skutterudite NiSb$_{3}$ | r²SCAN | calculated energy gap 0.00 eV
triclinic Ge16 S48 Si15 Zr1 (space group P1) | r²SCAN+D4 | mass per unit volume 2.81 g/cc | energy relative to competing phases 40 meV/atom